First-principles data

| Crystal | Space group | Functional | Remark | Enthalpy of mixing ΔH_mix from the P4mm end members TaNbCo3Al3 and WNbCo3Al3 [meV per atom] |
|---|---|---|---|---|
| TaWNb2Co6Al6 | I4mm | WC | doubtful: it includes the strain energy of another functional's geometry | -0.723 |